Relaxed structures from a DFT study of Mg substituting for Ru at the coincidence interface of RuAl(110) with Ti-terminated TiN(111)

They can include metastable forms and reference structures, such as a clean host or a free molecule. Learned potentials proposed many of the starting structures, and made any amorphous part.

A slab (Al78MgN63Ru77Ti84, net moment 14.2 μB), relaxed in r2SCAN with the first 68 atoms held:
303
Lattice="-2.9827 8.4365 0 -17.8964 -4.2182 0 0 0 33.09" pbc="T T F"
N -14.542 -3.151 12.512
N -12.57 -0.913 12.497
N -15.535 -0.338 12.491
N -18.515 0.248 12.505
N -10.617 1.309 12.548
N -13.598 1.882 12.526
N -16.556 2.457 12.535
N -11.647 4.104 12.512
N -14.607 4.693 12.485
N -3.623 5.074 12.537
N -17.485 -2.55 12.551
N -9.612 -1.518 12.564
N -4.587 0.071 12.612
N -7.617 0.705 12.587
N -2.596 2.283 12.603
N -5.631 2.909 12.602
N -19.497 3.048 12.554
N -8.658 3.514 12.564
N -6.622 5.694 12.595
N -9.627 6.313 12.62
N -4.571 7.875 12.579
Ti -11.995 2.434 13.645
Ti -12.896 -2.577 13.671
Ti -15.791 -1.997 13.681
Ti -18.78 -1.41 13.663
Ti -7.98 -0.923 13.706
Ti -10.929 -0.317 13.71
Ti -13.887 0.222 13.735
Ti -16.855 0.752 13.744
Ti -19.837 1.321 13.712
Ti -8.972 1.828 13.741
Ti -14.958 3.036 13.662
Ti -3.946 3.429 13.73
Ti -17.883 3.623 13.701
Ti -20.792 4.231 13.72
Ti -12.997 5.222 13.688
Ti -4.922 6.165 13.694
Ti -7.95 6.827 13.738
Ti -2.849 0.608 13.771
Ti -5.904 1.201 13.764
Ti -7.011 4.033 13.758
Ti -10.038 4.619 13.76
Ru -15.47 -3.628 15.797
Ru -12.335 0.42 15.821
Ru -9.36 0.365 15.821
Ru -15.378 0.53 15.838
Ru -18.414 0.641 15.845
Ru -15.34 4.634 15.788
Ru -6.486 0.363 15.936
Ru -0.652 0.641 15.897
Ru -12.19 4.625 15.875
Ru -6.302 4.822 15.922
Ru -3.452 4.836 15.864
Al -13.932 -1.593 16.047
Ru -3.638 0.549 16
Ru -9.165 4.659 15.965
Al -10.859 -1.746 16.077
Al -17.003 -1.483 16.068
Al -13.752 2.548 16.07
Al -10.732 2.527 16.069
Al -7.798 2.546 16.138
Al -16.845 2.63 16.089
Al -2.088 2.718 16.123
Al -19.919 2.755 16.115
Al -7.808 -1.767 16.24
Al -4.996 2.647 16.172
Al -4.99 6.977 16.248
Al -7.888 6.814 16.363
Ti -17.89 -4.203 6.531
Ti -12.9 -2.586 6.501
Ti -15.892 -1.992 6.508
Ti -18.882 -1.392 6.531
Ti -7.923 -0.964 6.541
Ti -10.908 -0.364 6.515
Ti -13.898 0.226 6.502
Ti -16.889 0.818 6.508
Ti -19.877 1.419 6.528
Ti -8.919 1.845 6.538
Ti -11.9 2.445 6.516
Ti -14.89 3.04 6.504
Ti -17.882 3.633 6.511
Ti -9.914 4.658 6.541
Ti -12.895 5.257 6.517
Ti -4.96 6.248 6.55
Ti -2.974 0.623 6.551
Ti -5.945 1.236 6.555
Ti -3.969 3.437 6.551
Ti -6.941 4.049 6.556
Ti -7.932 6.863 6.556
N -16.224 -3.674 7.629
N -11.242 -2.048 7.623
N -14.23 -1.455 7.616
N -17.218 -0.861 7.63
N -9.254 0.165 7.648
N -12.239 0.762 7.623
N -15.228 1.354 7.615
N -18.214 1.952 7.63
N -10.25 2.979 7.647
N -13.235 3.574 7.622
N -16.222 4.166 7.615
N -11.243 5.792 7.648
N -6.275 -0.438 7.674
N -1.311 1.149 7.656
N -4.291 1.76 7.676
N -7.271 2.373 7.672
N -2.307 3.96 7.654
N -5.289 4.572 7.675
N -8.266 5.185 7.672
N -3.3 6.775 7.656
N -6.281 7.387 7.677
Ti -14.565 -3.139 8.823
Ti -17.542 -2.546 8.846
Ti -9.59 -1.515 8.845
Ti -12.573 -0.921 8.824
Ti -15.559 -0.326 8.828
Ti -18.543 0.272 8.846
Ti -10.586 1.294 8.848
Ti -13.571 1.888 8.825
Ti -16.552 2.481 8.828
Ti -19.532 3.083 8.848
Ti -14.569 4.705 8.827
Ti -4.623 0.087 8.899
Ti -7.605 0.695 8.877
Ti -2.628 2.278 8.875
Ti -5.613 2.891 8.89
Ti -8.599 3.507 8.881
Ti -11.586 4.111 8.85
Ti -3.628 5.095 8.871
Ti -6.613 5.707 8.886
Ti -9.594 6.317 8.874
Ti -4.621 7.908 8.875
N -12.906 -2.599 10.072
N -15.878 -2.01 10.081
N -18.864 -1.41 10.103
N -7.937 -0.978 10.125
N -10.921 -0.377 10.089
N -13.901 0.212 10.071
N -2.961 0.61 10.137
N -16.877 0.803 10.078
N -5.95 1.226 10.148
N -19.859 1.403 10.101
N -8.936 1.835 10.119
N -11.922 2.431 10.083
N -14.906 3.019 10.069
N -3.962 3.416 10.127
N -17.876 3.614 10.081
N -6.954 4.036 10.137
N -20.852 4.217 10.106
N -9.935 4.65 10.119
N -12.913 5.249 10.086
N -4.95 6.236 10.129
N -7.938 6.85 10.146
Ti -16.206 -3.686 11.35
Ti -11.242 -2.051 11.326
Ti -14.215 -1.462 11.312
Ti -17.205 -0.879 11.325
Ti -12.261 0.762 11.333
Ti -15.223 1.345 11.342
Ti -10.279 2.971 11.347
Ti -13.266 3.564 11.31
Ti -16.227 4.158 11.315
Ti -6.28 -0.448 11.389
Ti -9.279 0.169 11.362
Ti -1.287 1.132 11.378
Ti -4.27 1.754 11.418
Ti -18.197 1.917 11.35
Ti -7.277 2.36 11.392
Ti -2.309 3.938 11.36
Ti -5.303 4.562 11.386
Ti -8.296 5.195 11.407
Ti -11.267 5.785 11.373
Ti -3.272 6.752 11.365
Ti -6.266 7.378 11.399
Al -16.868 4.733 18.043
Al -16.898 -3.651 18.083
Ru -15.394 -1.577 18.087
Ru -12.376 -1.639 18.081
Ru -18.389 -1.537 18.132
Al -10.862 0.449 18.074
Al -16.878 0.545 18.07
Al -13.86 0.485 18.056
Ru -15.347 2.604 18.095
Ru -12.337 2.562 18.106
Ru -9.368 2.568 18.145
Ru -18.372 2.662 18.111
Al -13.842 4.674 18.061
Al -1.973 4.784 18.095
Ru -9.383 -1.67 18.157
Al -7.917 0.465 18.159
Al -4.972 0.513 18.222
Al -1.994 0.568 18.17
Ru -6.416 2.604 18.186
Ru -3.461 2.654 18.173
Al -10.84 4.656 18.151
Al -7.855 4.699 18.213
Al -4.916 4.751 18.171
Ru -3.455 6.901 18.182
Ru -9.395 6.784 18.281
Ru -6.413 6.86 18.285
Al -16.86 -1.58 20.226
Al -13.876 -1.605 20.205
Al -10.901 -1.625 20.234
Ru -18.358 0.531 20.213
Ru -15.364 0.511 20.193
Ru -12.379 0.487 20.198
Ru -9.406 0.481 20.249
Ru -0.454 0.542 20.237
Al -16.86 2.624 20.212
Al -13.863 2.601 20.213
Ru -18.352 4.744 20.196
Ru -15.367 4.713 20.185
Ru -12.379 4.697 20.228
Al -7.921 -1.625 20.33
Ru -6.431 0.494 20.293
Ru -3.446 0.521 20.293
Al -19.839 2.644 20.262
Al -10.878 2.59 20.253
Al -7.91 2.597 20.295
Al -4.933 2.622 20.301
Al -1.954 2.637 20.268
Ru -9.394 4.696 20.283
Ru -6.408 4.722 20.299
Ru -3.427 4.747 20.254
Al -4.908 6.851 20.331
Al -7.915 6.826 20.373
Al -16.85 -3.698 22.33
Ru -15.36 -1.597 22.336
Ru -12.39 -1.61 22.346
Al -16.856 0.512 22.308
Al -13.873 0.504 22.308
Al -10.905 0.5 22.337
Ru -15.372 2.611 22.325
Ru -12.385 2.606 22.342
Al -16.858 4.725 22.308
Al -13.888 4.71 22.314
Al -1.938 4.734 22.348
Ru -18.34 -1.588 22.353
Ru -9.429 -1.616 22.374
Al -7.914 0.493 22.392
Al -4.942 0.503 22.404
Al -1.929 0.522 22.36
Ru -18.346 2.624 22.352
Ru -9.401 2.605 22.387
Ru -6.423 2.614 22.408
Ru -3.435 2.621 22.387
Al -10.892 4.716 22.37
Al -7.917 4.724 22.403
Al -4.91 4.728 22.379
Ru -6.4 6.839 22.419
Ru -3.42 6.847 22.4
Ru -9.409 6.825 22.455
Al -16.849 -1.602 24.447
Ru -18.333 0.512 24.43
Ru -15.371 0.505 24.412
Ru -12.402 0.501 24.428
Ru -0.438 0.516 24.448
Al -16.853 2.619 24.443
Al -13.889 2.609 24.426
Ru -18.343 4.729 24.426
Ru -15.375 4.719 24.418
Ru -12.41 4.715 24.429
Al -13.873 -1.607 24.457
Al -10.902 -1.603 24.482
Al -7.966 -1.605 24.467
Ru -9.423 0.507 24.45
Ru -3.414 0.511 24.461
Al -19.831 2.622 24.489
Al -10.922 2.607 24.471
Al -7.915 2.611 24.516
Al -4.906 2.617 24.502
Al -1.925 2.622 24.461
Ru -6.405 4.717 24.471
Ru -3.415 4.729 24.464
Al -7.87 6.828 24.489
Al -4.92 6.832 24.521
Ru -6.418 0.485 24.565
Ru -9.415 4.732 24.552
Al -16.854 -3.722 26.531
Ru -15.375 -1.62 26.544
Al -16.846 0.506 26.517
Al -13.911 0.462 26.512
Al -10.915 0.503 26.534
Al -1.924 0.497 26.543
Ru -15.363 2.61 26.534
Al -11.07 4.628 26.54
Al -16.843 4.732 26.517
Al -13.894 4.735 26.517
Al -1.894 4.768 26.536
Ru -18.336 -1.596 26.551
Ru -12.381 -1.605 26.563
Ru -9.346 -1.596 26.596
Al -8.05 0.627 26.557
Al -4.762 0.605 26.559
Ru -18.32 2.633 26.556
Ru -12.463 2.558 26.552
Ru -6.37 2.57 26.602
Ru -9.469 2.66 26.586
Ru -3.358 2.673 26.58
Al -7.792 4.604 26.561
Al -4.913 4.726 26.558
Ru -6.485 6.823 26.619
Ru -3.433 6.834 26.592
Mg -9.412 6.836 27.067

A slab (Al78MgN63Ru77Ti84, net moment 16.5 μB), relaxed in r2SCAN with the first 68 atoms held:
303
Lattice="-2.9827 8.4365 0 -17.8964 -4.2182 0 0 0 33.09" pbc="T T F"
N -14.542 -3.151 12.512
N -12.57 -0.913 12.497
N -15.535 -0.338 12.491
N -18.515 0.248 12.505
N -10.617 1.309 12.548
N -13.598 1.882 12.526
N -16.556 2.457 12.535
N -11.647 4.104 12.512
N -14.607 4.693 12.485
N -3.623 5.074 12.537
N -17.485 -2.55 12.551
N -9.612 -1.518 12.564
N -4.587 0.071 12.612
N -7.617 0.705 12.587
N -2.596 2.283 12.603
N -5.631 2.909 12.602
N -19.497 3.048 12.554
N -8.658 3.514 12.564
N -6.622 5.694 12.595
N -9.627 6.313 12.62
N -4.571 7.875 12.579
Ti -11.995 2.434 13.645
Ti -12.896 -2.577 13.671
Ti -15.791 -1.997 13.681
Ti -18.78 -1.41 13.663
Ti -7.98 -0.923 13.706
Ti -10.929 -0.317 13.71
Ti -13.887 0.222 13.735
Ti -16.855 0.752 13.744
Ti -19.837 1.321 13.712
Ti -8.972 1.828 13.741
Ti -14.958 3.036 13.662
Ti -3.946 3.429 13.73
Ti -17.883 3.623 13.701
Ti -20.792 4.231 13.72
Ti -12.997 5.222 13.688
Ti -4.922 6.165 13.694
Ti -7.95 6.827 13.738
Ti -2.849 0.608 13.771
Ti -5.904 1.201 13.764
Ti -7.011 4.033 13.758
Ti -10.038 4.619 13.76
Ru -15.47 -3.628 15.797
Ru -12.335 0.42 15.821
Ru -9.36 0.365 15.821
Ru -15.378 0.53 15.838
Ru -18.414 0.641 15.845
Ru -15.34 4.634 15.788
Ru -6.486 0.363 15.936
Ru -0.652 0.641 15.897
Ru -12.19 4.625 15.875
Ru -6.302 4.822 15.922
Ru -3.452 4.836 15.864
Al -13.932 -1.593 16.047
Ru -3.638 0.549 16
Ru -9.165 4.659 15.965
Al -10.859 -1.746 16.077
Al -17.003 -1.483 16.068
Al -13.752 2.548 16.07
Al -10.732 2.527 16.069
Al -7.798 2.546 16.138
Al -16.845 2.63 16.089
Al -2.088 2.718 16.123
Al -19.919 2.755 16.115
Al -7.808 -1.767 16.24
Al -4.996 2.647 16.172
Al -4.99 6.977 16.248
Al -7.888 6.814 16.363
Ti -17.89 -4.203 6.53
Ti -12.9 -2.586 6.5
Ti -15.892 -1.993 6.507
Ti -18.882 -1.392 6.531
Ti -7.923 -0.965 6.541
Ti -10.908 -0.364 6.515
Ti -13.898 0.226 6.501
Ti -16.889 0.818 6.508
Ti -19.877 1.419 6.528
Ti -8.919 1.845 6.538
Ti -11.901 2.445 6.516
Ti -14.89 3.04 6.504
Ti -17.882 3.633 6.511
Ti -9.914 4.658 6.541
Ti -12.895 5.257 6.517
Ti -4.961 6.247 6.549
Ti -2.974 0.623 6.55
Ti -5.945 1.236 6.554
Ti -3.969 3.436 6.551
Ti -6.941 4.049 6.556
Ti -7.932 6.863 6.556
N -16.224 -3.674 7.629
N -11.242 -2.048 7.623
N -14.23 -1.455 7.616
N -17.218 -0.861 7.63
N -9.254 0.165 7.648
N -12.239 0.762 7.623
N -15.228 1.354 7.615
N -18.214 1.952 7.63
N -10.25 2.979 7.647
N -13.235 3.574 7.622
N -16.222 4.166 7.615
N -11.243 5.792 7.648
N -6.276 -0.438 7.674
N -1.311 1.149 7.656
N -4.291 1.76 7.676
N -7.271 2.373 7.672
N -2.307 3.96 7.653
N -5.289 4.572 7.675
N -8.266 5.185 7.672
N -3.3 6.775 7.656
N -6.281 7.387 7.677
Ti -14.565 -3.139 8.822
Ti -17.542 -2.546 8.846
Ti -9.59 -1.516 8.845
Ti -12.573 -0.921 8.824
Ti -15.559 -0.326 8.828
Ti -18.543 0.272 8.846
Ti -10.586 1.294 8.848
Ti -13.571 1.888 8.825
Ti -16.552 2.481 8.828
Ti -19.532 3.083 8.848
Ti -14.569 4.705 8.827
Ti -4.623 0.086 8.899
Ti -7.605 0.695 8.877
Ti -2.628 2.278 8.875
Ti -5.613 2.891 8.889
Ti -8.599 3.507 8.881
Ti -11.586 4.111 8.85
Ti -3.628 5.094 8.871
Ti -6.613 5.707 8.885
Ti -9.594 6.317 8.874
Ti -4.621 7.908 8.875
N -12.906 -2.599 10.071
N -15.878 -2.01 10.081
N -18.864 -1.41 10.103
N -7.937 -0.978 10.125
N -10.921 -0.377 10.089
N -13.901 0.212 10.071
N -2.961 0.61 10.137
N -16.877 0.803 10.078
N -5.95 1.226 10.148
N -19.859 1.403 10.1
N -8.936 1.835 10.119
N -11.922 2.431 10.083
N -14.906 3.019 10.069
N -3.962 3.416 10.127
N -17.876 3.614 10.081
N -6.954 4.036 10.137
N -20.852 4.217 10.106
N -9.935 4.649 10.119
N -12.913 5.249 10.086
N -4.95 6.236 10.129
N -7.938 6.85 10.146
Ti -16.206 -3.687 11.35
Ti -11.242 -2.051 11.326
Ti -14.215 -1.462 11.312
Ti -17.206 -0.879 11.325
Ti -12.261 0.762 11.333
Ti -15.223 1.345 11.342
Ti -10.279 2.971 11.347
Ti -13.266 3.564 11.31
Ti -16.227 4.158 11.315
Ti -6.28 -0.448 11.389
Ti -9.279 0.169 11.362
Ti -1.287 1.131 11.378
Ti -4.27 1.754 11.418
Ti -18.197 1.917 11.35
Ti -7.278 2.361 11.392
Ti -2.31 3.938 11.36
Ti -5.303 4.562 11.386
Ti -8.296 5.194 11.406
Ti -11.267 5.785 11.373
Ti -3.272 6.752 11.365
Ti -6.266 7.378 11.399
Al -16.866 4.733 18.045
Al -16.899 -3.652 18.088
Ru -15.395 -1.578 18.087
Ru -12.376 -1.64 18.08
Ru -18.386 -1.54 18.135
Al -10.865 0.449 18.071
Al -16.879 0.545 18.074
Al -13.86 0.483 18.059
Ru -15.347 2.603 18.096
Ru -12.339 2.56 18.106
Ru -9.368 2.569 18.146
Ru -18.37 2.664 18.112
Al -13.843 4.673 18.063
Al -10.851 4.657 18.134
Al -1.962 4.783 18.082
Ru -9.387 -1.67 18.152
Al -7.915 0.466 18.161
Al -4.967 0.513 18.231
Al -1.992 0.566 18.176
Ru -6.415 2.603 18.186
Ru -3.458 2.648 18.179
Al -7.851 4.699 18.204
Al -4.913 4.749 18.166
Ru -3.453 6.9 18.185
Ru -9.394 6.791 18.282
Ru -6.408 6.863 18.28
Al -16.864 -1.581 20.23
Al -13.876 -1.604 20.201
Al -10.897 -1.627 20.237
Ru -18.355 0.53 20.222
Ru -15.364 0.511 20.198
Ru -12.378 0.485 20.201
Ru -9.41 0.481 20.242
Ru -0.454 0.539 20.247
Al -16.858 2.624 20.215
Al -13.862 2.6 20.215
Ru -18.349 4.746 20.2
Ru -15.365 4.713 20.19
Ru -12.382 4.695 20.23
Ru -9.417 4.701 20.247
Ru -3.401 4.75 20.226
Al -7.932 -1.617 20.319
Ru -6.43 0.498 20.297
Ru -3.441 0.525 20.301
Al -19.832 2.649 20.265
Al -10.885 2.588 20.253
Al -7.906 2.603 20.299
Al -4.931 2.626 20.308
Al -1.949 2.632 20.276
Ru -6.404 4.725 20.287
Al -4.916 6.849 20.345
Al -7.898 6.831 20.369
Al -16.845 -3.7 22.338
Ru -15.358 -1.598 22.333
Ru -12.392 -1.609 22.337
Al -16.853 0.51 22.321
Al -13.874 0.505 22.314
Al -10.904 0.497 22.341
Ru -15.365 2.613 22.328
Al -16.854 4.724 22.314
Al -13.882 4.715 22.325
Al -7.99 4.716 22.296
Al -4.828 4.731 22.29
Ru -18.341 -1.59 22.366
Ru -9.419 -1.616 22.384
Al -7.926 0.505 22.384
Al -4.93 0.503 22.409
Al -1.932 0.505 22.384
Ru -18.338 2.62 22.355
Ru -12.388 2.609 22.35
Ru -9.411 2.6 22.383
Ru -3.43 2.613 22.394
Al -10.89 4.714 22.369
Al -1.945 4.732 22.366
Ru -9.412 6.832 22.414
Ru -3.412 6.851 22.396
Ru -6.417 2.663 22.454
Ru -6.41 6.78 22.479
Al -16.827 -1.58 24.449
Al -13.875 -1.603 24.443
Ru -18.333 0.51 24.445
Ru -15.364 0.512 24.428
Ru -12.397 0.505 24.437
Al -16.848 2.615 24.441
Al -13.881 2.616 24.437
Ru -18.334 4.729 24.435
Ru -15.368 4.718 24.431
Ru -12.399 4.719 24.447
Al -10.926 -1.623 24.463
Al -7.909 -1.608 24.492
Ru -9.439 0.459 24.475
Ru -3.407 0.464 24.495
Ru -6.446 0.552 24.494
Ru -0.413 0.56 24.475
Al -8.027 2.527 24.517
Al -4.822 2.515 24.526
Al -19.825 2.62 24.479
Al -10.902 2.612 24.469
Al -1.948 2.623 24.477
Ru -9.357 4.722 24.496
Ru -3.476 4.725 24.497
Al -8.015 6.936 24.539
Al -4.8 6.927 24.529
Mg -6.414 4.727 24.595
Al -16.848 0.493 26.528
Al -13.886 0.505 26.525
Ru -15.362 2.617 26.546
Ru -6.411 2.745 26.526
Al -16.847 4.726 26.528
Al -13.882 4.743 26.532
Al -10.937 4.735 26.549
Al -1.896 4.721 26.549
Ru -6.421 6.711 26.532
Al -16.808 -3.712 26.556
Ru -18.333 -1.632 26.553
Ru -15.352 -1.6 26.553
Ru -12.404 -1.605 26.559
Ru -9.417 -1.57 26.563
Al -1.944 0.436 26.584
Al -10.94 0.503 26.556
Al -4.927 0.509 26.578
Al -7.908 0.579 26.583
Ru -18.308 2.616 26.557
Ru -12.418 2.615 26.553
Ru -9.478 2.611 26.607
Ru -3.367 2.6 26.62
Ru -3.356 6.842 26.614
Ru -9.466 6.854 26.628
Al -8.083 4.724 26.79
Al -4.75 4.731 26.792
